Simulation summary

With r2SCAN+D3(BJ), we obtain for a Bi atom occupying a Zr lattice site (Bi(Zr)) in ZrF4 in I41/amd, tetragonal (1 out of 8) a total spin magnetic moment of the cell of 1 μB and a maximum spin magnetic moment on a single atom of 0.203 μB.
With HSE03, we obtain for a Ta atom occupying a Cu lattice site (Ta(Cu)) in η-carbide-type Ti4Cu2O (1 out of 8) a total spin magnetic moment of the cell of 6.911 μB and a maximum spin magnetic moment on a single atom of 0.544 μB.
Calculations on a Si atom occupying an O lattice site (Si(O)) (6-fold site) in orthorhombic perovskite KNbO3 (1 out of 18) with DFT-r2SCAN yield a total spin magnetic moment of the cell of 2 μB.
With TPSS, we obtain for an Ir atom occupying a Ru lattice site (Ir(Ru)) in SrRu2O6 in P-31m, trigonal (1 out of 6) a total spin magnetic moment of the cell of 1.024 μB and a maximum spin magnetic moment on a single atom of 0.307 μB.
Calculations on a neutral K vacancy (V(K)) in K2UO4 in I4/mmm, tetragonal (calculated in a cell of 35 atoms) with PBEsol+U (remark: doubtful) yield a total spin magnetic moment of the cell of 0.935 μB.
With DFT-r2SCAN, we obtain for a Na atom occupying a Ca lattice site (Na(Ca)) in CaRhF6 in R-3, rhombohedral (1 out of 4) a total spin magnetic moment of the cell of 5 μB and a maximum spin magnetic moment on a single atom of 0.790 μB.
Calculations on a S atom occupying a Se lattice site (S(Se)) in NpOSe in P4/nmm, tetragonal (1 out of 8) with DFT-PBEsol yield a total spin magnetic moment of the cell of 24 μB and a maximum spin magnetic moment on a single atom of 2.709 μB.
Calculations on a Hf atom occupying an Al lattice site (Hf(Al)) in chalcopyrite CuAlTe2 (with 10% hafnium) with DFT-PBEsol yield a total spin magnetic moment of the cell of 1 μB and a maximum spin magnetic moment on a single atom of 0.464 μB.
With DFT-PBEsol, we obtain for a Pb atom occupying a vanadium lattice site (Pb(V)) in HfV2O7 in Pa-3, cubic (1 out of 8) a total spin magnetic moment of the cell of 1 μB and a maximum spin magnetic moment on a single atom of 0.077 μB.
With DFT-r2SCAN, we obtain for a Fe atom occupying a Pt lattice site (Fe(Pt)) (site 2 of 2) in a sheet of HfPt3Se8 (1 out of 9) a total spin magnetic moment of the cell of 1.993 μB and a maximum spin magnetic moment on a single atom of 2.094 μB.
Calculations on a neutral I-on-Te antisite (I(Te)) (site 3 of 7) in As5Te7I in P1, triclinic (calculated in a cell of 26 atoms) with r2SCAN+D3(BJ) (remark: doubtful) yield a total spin magnetic moment of the cell of 1 μB and a maximum spin magnetic moment on a single atom of 0.205 μB.
Calculations on N substituting for O (site 3 of 3) in alpha-BaZrP2O8 in C2/m (1 in 24) with DFT-r2SCAN yield a total spin magnetic moment of the cell of 1 μB and a maximum spin magnetic moment on a single atom of 0.557 μB.
Calculations on a neutral As-on-Al antisite (As(Al)) (site 2 of 2) in InAl2BAs4 in R3m, rhombohedral (calculated in a cell of 32 atoms) with DFT-PBEsol yield a total spin magnetic moment of the cell of 0.053 μB and a maximum spin magnetic moment on a single atom of 0.007 μB.
Calculations on a Ge atom occupying an Ag lattice site (Ge(Ag)) in α-AgAlO2 (with 14.3% germanium) with DFT-PBEsol (remark: doubtful) yield a total spin magnetic moment of the cell of 0.443 μB and a maximum spin magnetic moment on a single atom of 0.053 μB.
With DFT-PBEsol, we obtain for an Ag atom occupying an In lattice site (Ag(In)) (site 2 of 2) in monoclinic InVO4 in C2/m, monoclinic (1 out of 4) a total spin magnetic moment of the cell of 2 μB and a maximum spin magnetic moment on a single atom of 0.720 μB.
Calculations on a Sb atom occupying a Mo lattice site (Sb(Mo)) in La2MoO5 in I4/m, tetragonal (1 out of 4) with r2SCAN+rVV10 yield a total spin magnetic moment of the cell of 1 μB and a maximum spin magnetic moment on a single atom of 0.213 μB.